In3Pt4CaSr2 (P-4m2, No. 115) by r2SCAN meta-GGA => reflectance at 450 nm 38 %, reflectance at 550 nm 53 %, reflectance at 633 nm 58 %, reflectance at 650 nm 58 %
Al4Ag5 (P-1, No. 2) by r2SCAN meta-GGA => reflectance at 450 nm 71 %, reflectance at 550 nm 69 %, reflectance at 633 nm 70 %, reflectance at 650 nm 70 %